Computed values

Calculations on rubidium chlorate (RbClO3) (space group R3m) with DFT-HSE06 yield a highest zone-centre mode frequency (LO/TO splitting included) of 1071 cm⁻¹.
In the lab, CdSiAs2 (I-42d) shows a = 5.884, c = 10.882 Å (chalcopyrite, 298 K). Calculations on chalcopyrite cadmium silicon arsenide with PBE0 yield a lattice parameter a of 5.913 Å and a unit-cell edge length c of 10.948 Å.